First-principles data

compound & symmetry & system & method & total spin population on the Cr atoms [electrons] & total spin population on the Ga atoms [electrons] & total spin population on the P atoms [electrons] \\
\hline
zinc-blende GaP & F-43m & Cr on Ga's site, charge 0, spin 3/2, about C3v symmetry & DFT-HSE06 & 3.31 & 0.10 & -0.41 \\